formula; space group; system; method; remark; result; observed
SnInAu₂Ba; I4̄m2, no. 119; -; SCAN+rVV10; -; N(E) within ~0.2 eV of EF 0.412 states/eV per atom; -
ZnCu₂Zr; Fm3̄m, no. 225; -; vdW-DF-C09; -; "N(E) within ~0.2 eV of EF 0.326 states/eV per atom; average electron speed at the Fermi level 5.637 10⁵ m/s"; -
ZnNiY₂Si₂; Pmm2, no. 25; at 7.5 GPa; r²SCAN+rVV10; -; N(E) within ~0.2 eV of EF 0.566 states/eV per atom; -
AuGeAs; P3m1, no. 156; -; DFT-r2SCAN; -; "N(E) within ~0.2 eV of EF 0.421 states/eV per atom; average electron speed at the Fermi level 10.44 10⁵ m/s"; -
SnGeN2; P63/mmc; -; DFT (LDA); -; N(E) within ~0.2 eV of EF 0.090 states/eV per atom; -
Cd₅CoLa; P4/mmm, no. 123; on the lattice of LaCoIn5; PBEsol+SOC; -; "N(E) within ~0.2 eV of EF 1.007 states/eV per atom; largest on-site spin moment 1.080 μ_B; largest single-atom μ_orb (magnitude) 0.109 μ_B"; -
TiSc₂O; Cmmm, no. 65; -; BEEF-vdW; -; "N(E) within ~0.2 eV of EF 0.820 states/eV per atom; average electron speed at the Fermi level 2.595 10⁵ m/s"; -
SnCo₂LaSi; I4mm, no. 107; -; DFT-PBEsol; -; "N(E) within ~0.2 eV of EF 0.769 states/eV per atom; polycrystalline shear modulus in the Voigt-Reuss-Hill approximation 58.92 GPa; Young's modulus E in the Hill approximation 150.8 GPa; C11 191.0 GPa; C12 78.60 GPa; C13 91.62 GPa"; -
GaCu₂Zr; Fm3̄m, no. 225; -1.5% uniaxial strain along [111]; DFT-PBEsol; -; "N(E) within ~0.2 eV of EF 0.296 states/eV per atom; average electron speed at the Fermi level 7.439 10⁵ m/s; elastic strain energy 1.759 meV atom⁻¹; uniaxial stress (+ tensile, − compressive) -2.776 GPa"; -
hcp Ba; P63/mmc; started as Cmcm; DFT-PBEsol; -; "N(E) within ~0.2 eV of EF 1.549 states/eV per atom; polycrystalline shear modulus in the Voigt-Reuss-Hill approximation 4.15 GPa; Young's modulus E in the Hill approximation 10.70 GPa; energy relative to bcc 13.48 meV atom⁻¹"; "Ba (A2, Im-3m): shear modulus 4.86 GPa (298 K); Ba (bcc, Im-3m): Young's modulus 13 GPa"
Zr2NbCo2; Immm; +1.2% biaxial strain in the (001) plane; DFT-HSE06; -; "N(E) within ~0.2 eV of EF 0.590 states/eV per atom; elastic strain energy 4.001 meV atom⁻¹; average in-plane stress (σxx + σyy)/2 (tensile > 0) 3.345 GPa"; -
Ga₂InSbN₄; R3m, no. 160; -; DFT-PBEsol; -; N(E) within ~0.2 eV of EF 0.405 states/eV per atom; -
AlIr₂ZrY; I4̄m2, no. 119; +2.4% uniaxial strain along [001]; HSEsol+SOC; -; "N(E) within ~0.2 eV of EF 0.458 states/eV per atom; uniaxial stress (+ tensile, − compressive) 3.902 GPa"; -
LiCu3; Pmm2; -; DFT-HSE06; -; N(E) within ~0.2 eV of EF 0.223 states/eV per atom; -
TaLaAs₂; R3̄m, no. 166; -; DFT-HSE06; -; "N(E) within ~0.2 eV of EF 0.314 states/eV per atom; average electron speed at the Fermi level 4.921 10⁵ m/s"; -
TiSe₂; P6₃mc, no. 186; -1.6% biaxial strain in the (0001) plane; rVV10; -; "N(E) within ~0.2 eV of EF 0.352 states/eV per atom; elastic strain energy 4.677 meV atom⁻¹; average in-plane stress (σxx + σyy)/2 (tensile > 0) -1.894 GPa"; -
PtMgSrGe₂; I4̄m2, no. 119; +1.5% biaxial strain in the (001) plane; DFT-PBEsol; -; "N(E) within ~0.2 eV of EF 0.356 states/eV per atom; elastic strain energy 3.574 meV atom⁻¹; average in-plane stress (σxx + σyy)/2 (tensile > 0) 1.745 GPa"; -
Bi₄CdSb₄Se; R3m, no. 160; on the lattice of CdIn4Sb4Se; rSCAN; -; N(E) within ~0.2 eV of EF 0.509 states/eV per atom; -
Ca3PdAs4; Immm; -; DFT-r2SCAN; doubtful; N(E) within ~0.2 eV of EF 0.266 states/eV per atom; -
ZnVGe; P4/nmm; -; DFT (LDA); -; N(E) within ~0.2 eV of EF 0.488 states/eV per atom; -
GaLa₄PS₂; P2/m, no. 10; on the lattice of Y4GaPS2; DFT-PBEsol; -; N(E) within ~0.2 eV of EF 0.396 states/eV per atom; -
Cu₂PtNb; P4/mmm, no. 123; -; BLYP; -; "N(E) within ~0.2 eV of EF 1.242 states/eV per atom; average electron speed at the Fermi level 2.981 10⁵ m/s"; -
ordered In₁.₅Al₀.₅Te₃; Cm, no. 8; -; DFT (LDA); -; N(E) within ~0.2 eV of EF 0.317 states/eV per atom; -
Pt₂PdAs₂; R3̄m, no. 166; -; DFT-r2SCAN; -; N(E) within ~0.2 eV of EF 0.395 states/eV per atom; -
Ru₃HfTaTi; P3m1, no. 156; on the lattice of TiTaNbRu3; optB86b-vdW; -; N(E) within ~0.2 eV of EF 0.633 states/eV per atom; -
In₂Ir₃CoZr₂; C222, no. 21; +3% biaxial strain in the (010) plane; DFT-PBEsol; -; "N(E) within ~0.2 eV of EF 0.429 states/eV per atom; spin polarization around the Fermi energy 15.58 %; largest on-site spin moment 0.668 μ_B; elastic strain energy 16.78 meV atom⁻¹; average in-plane stress (σxx + σyy)/2 (tensile > 0) 3.540 GPa"; -
W₂V; C2/m, no. 12; -; DFT-PBEsol; -; "N(E) within ~0.2 eV of EF 0.506 states/eV per atom; polycrystalline shear modulus in the Voigt-Reuss-Hill approximation 113.8 GPa; Young's modulus E in the Hill approximation 300.9 GPa; VRH Poisson's ratio 0.322; longitudinal acoustic velocity (polycrystalline average) 5.253 km s⁻¹; polycrystalline shear wave velocity 2.691 km s⁻¹"; -
LiTi₃; P4/mmm, no. 123; -; DFT-HSE06; -; "N(E) within ~0.2 eV of EF 0.643 states/eV per atom; average electron speed at the Fermi level 2.637 10⁵ m/s"; -
PtCuIrNb; Pmmm, no. 47; -; DFT-r2SCAN; -; "N(E) within ~0.2 eV of EF 0.845 states/eV per atom; average electron speed at the Fermi level 3.383 10⁵ m/s; polarization-averaged intraband plasma energy 5.033 eV; mean ρ0 × λ over crystal directions 8.207 10⁻¹⁶ Ω m²"; -
ZrVMo; Imma; -; optB88-vdW; -; N(E) within ~0.2 eV of EF 1.129 states/eV per atom; -
In₂YbSb₂; P3̄m1, no. 164; -; DFT (LDA); -; N(E) within ~0.2 eV of EF 1.353 states/eV per atom; -
Hf3NbNi2; Fmm2; -; DFT-HSE06; -; N(E) within ~0.2 eV of EF 0.792 states/eV per atom; -